Simulation summary

Within r²SCAN, the (001) surface of CsAsSe3 in P21 is found to have a r2SCAN molecular adsorption energy of H2 of -0.06 eV.

The (010) face of Y3GaO in Cmcm was studied in r²SCAN, where its r2SCAN molecular adsorption energy of H2 equals -0.37 eV.

Within r²SCAN, the (210) surface of NbRhP in Pnma is found to have a r2SCAN molecular adsorption energy of H2 of -0.39 eV.

The (11-20) face of ordered Mg0.5Zn0.5Te0.5Se0.5 in R3m was studied in r²SCAN, where its r2SCAN molecular adsorption energy of H2 equals -0.12 eV.

The (100) face of Bi2WO4(TeO3)2 in C2/c was studied in r²SCAN, where its r2SCAN molecular adsorption energy of H2 equals -0.06 eV.

Within r²SCAN, the (100) face of titanium mononitride is found to have a r2SCAN molecular adsorption energy of H2 of -0.09 eV.

Within r²SCAN, the (20-1) surface of Nb3WMo in C2/m is found to have a r2SCAN molecular adsorption energy of H2 of -0.30 eV.

Within r²SCAN, the (010) face of wolframite indium orthotantalate in P2/c is found to have a r2SCAN molecular adsorption energy of H2 of -0.12 eV.

The (0001) face of Ba2Nb15O32 in R-3 was studied in r²SCAN, where its r2SCAN molecular adsorption energy of H2 equals -0.07 eV.

The (0001) face of Bi2Mg4O9 in P-3c1 was studied in r²SCAN, where its r2SCAN molecular adsorption energy of H2 equals -0.12 eV.

The (110) face of Ta5Sb4 in I4/m was studied in r²SCAN, where its r2SCAN molecular adsorption energy of H2 equals -0.42 eV.

Within r²SCAN, the (131) surface of MnCoB3 in Cmcm is found to have a r2SCAN molecular adsorption energy of H2 of -0.39 eV.

Within r²SCAN, the (112) face of CaZn3Ga in I4mm is found to have a r2SCAN molecular adsorption energy of H2 of -0.09 eV.

Within r²SCAN, the (100) face of BeCdGe2P4 in I-4 is found to have a r2SCAN molecular adsorption energy of H2 of -0.07 eV.

Within r²SCAN, the (102) face of Ca2BiF2 in I4/mmm is found to have a r2SCAN molecular adsorption energy of H2 of -0.08 eV.

Within r²SCAN, the (010) surface of Sc7Si2Te2 in Imm2 is found to have a r2SCAN molecular adsorption energy of H2 of -0.24 eV.

Within r²SCAN, the (021) face of hafnium digermanide in Cmcm is found to have a r2SCAN molecular adsorption energy of H2 of -0.09 eV.

The (20-1) face of Ga2Ti7O6 in C2/m was studied in r²SCAN, where its r2SCAN molecular adsorption energy of H2 equals -0.26 eV.

Within r²SCAN, the (101) face of Sc11Ge10 in I4/mmm is found to have a r2SCAN molecular adsorption energy of H2 of -0.32 eV.

The (10-10) surface of Cr3AlC2 in P63/mmc was studied in r²SCAN, where its r2SCAN molecular adsorption energy of H2 equals -0.26 eV.

Within r²SCAN, the (10-110) face of Ti5CO2N2 in R-3m is found to have a r2SCAN molecular adsorption energy of H2 of -0.20 eV.

Within r²SCAN, the (001) face of HoTiGe in P4/nmm is found to have a r2SCAN molecular adsorption energy of H2 of -0.09 eV.

Within r²SCAN, the (111) face of Hf3TaGa2 in Fmm2 is found to have a r2SCAN molecular adsorption energy of H2 of -0.26 eV.

Within r²SCAN, the (012) face of Ti3MoB4 in Pm is found to have a r2SCAN molecular adsorption energy of H2 of -0.62 eV.